{"formula": "orthorhombic BiCl2CuS", "sg": "Cmcm, no. 63", "case": "I atom occupying a S lattice site, 1 in 6", "xc": "PBE+D3", "remark": "doubtful: it includes the strain energy of another functional's geometry", "energy of substitution [eV]": 1.15}
{"formula": "tetragonal copper cobalt tin sulphide", "sg": "I-42m, no. 121", "case": "Sb atom occupying a Co lattice site, 1 in 4", "xc": "WC", "remark": "doubtful: it includes the strain energy of another functional's geometry", "energy of substitution [eV]": 1.33}
{"formula": "zinc-blende gallium mononitride", "sg": "F-43m, no. 216", "case": "Si atom occupying a N lattice site, 1 in 16", "xc": "MACE-MPA-0+D3(BJ) (machine-learned potential)", "energy of substitution [eV]": 4.67}
{"formula": "Ti2IrPtSi4", "sg": "Pm", "case": "Hf substituting for Ti (site 2 of 2), 1 in 8", "xc": "DFT-r2SCAN", "remark": "doubtful: it includes the strain energy of another functional's geometry", "energy of substitution [eV]": 0.38}
{"formula": "rhombohedral ordered Hf0.2Ti0.8N", "sg": "R-3m, no. 166", "case": "Pb atom occupying a Hf lattice site, 1 in 4", "xc": "DFT-PBE", "energy of substitution [eV]": 7.81}
{"formula": "HfSnSi2O8", "sg": "I-4m2", "case": "Ga substituting for Si (site 2 of 2), 1 in 6", "xc": "PET-OMat-S (machine-learned potential)", "energy of substitution [eV]": 4.91}
{"formula": "monoclinic ordered W0.5Mo0.5O3", "sg": "Pm, no. 6", "case": "vanadium atom occupying a W lattice site, 1 in 4", "xc": "optB88-vdW", "remark": "doubtful: it includes the strain energy of another functional's geometry", "energy of substitution [eV]": 1.26}
{"formula": "C15 TaV2", "sg": "Fd-3m, no. 227", "case": "W atom occupying a Ta lattice site, 1 in 8", "xc": "SevenNet-0 (machine-learned potential)", "energy of substitution [eV]": -0.22}
{"formula": "trigonal Ge3Si2Sn", "sg": "P3m1, no. 156", "case": "As atom occupying a Ge lattice site (next to 4 Si), 1 in 12", "xc": "r2SCAN+rVV10", "remark": "doubtful: it includes the strain energy of another functional's geometry", "energy of substitution [eV]": 0.52}
{"formula": "HfSiC2", "sg": "P3m1", "case": "La substituting for Hf (site 3 of 3), 1 in 12", "xc": "rSCAN", "remark": "doubtful: it includes the strain energy of another functional's geometry", "energy of substitution [eV]": 3.02}
{"formula": "trigonal cobalt nickel silicide Co2NiSi6", "sg": "P-3m1, no. 164", "case": "Ge atom occupying a Si lattice site (next to 4 Co), 1 in 24", "xc": "r2SCAN+rVV10", "remark": "doubtful: it includes the strain energy of another functional's geometry", "energy of substitution [eV]": 0.78}
{"formula": "monoclinic ordered Ta0.5Nb0.5N", "sg": "Cm, no. 8", "case": "Sb atom occupying a Nb lattice site (site 1 of 2), 1 in 6", "xc": "PET-OMat-S (machine-learned potential)", "energy of substitution [eV]": 5.34}
{"formula": "Zn2BVAs4", "sg": "I-4", "case": "Ge substituting for B, 1 in 4", "xc": "DFT (LDA)", "remark": "doubtful: it includes the strain energy of another functional's geometry", "energy of substitution [eV]": -0.61}
{"formula": "hexagonal ordered Ge1.5Si1.5N4", "sg": "P-6, no. 174", "case": "Bi atom occupying a Ge lattice site, 1 in 6", "xc": "DFT-PBE", "remark": "doubtful: it includes the strain energy of another functional's geometry", "energy of substitution [eV]": 4.78}
{"formula": "tetragonal AsKNa2O4", "sg": "I-42m, no. 121", "case": "Si atom occupying an As lattice site, 1 in 4", "xc": "DFT-PBEsol", "energy of substitution [eV]": -1.80}
{"formula": "hexagonal lithium copper phosphide Li2CuP", "sg": "P6_3/mmc, no. 194", "case": "Cd atom occupying a Li lattice site, 1 in 16", "xc": "DFT-PBEsol", "remark": "doubtful: it includes the strain energy of another functional's geometry", "energy of substitution [eV]": 1.87}